Computed values

## tetragonal CoNi2Si6(100) slab in I4/mmm, no. 139, 3.8 Å thick film
DFT (PBEsol) results
DOS within ~0.2 eV of EF: 0.502 states/eV per atom

## orthorhombic GaAl3N4(100) slab in Pmn21, no. 31, 4.7 Å thick film
DFT (PBEsol) results
ionization energy: 5.48 eV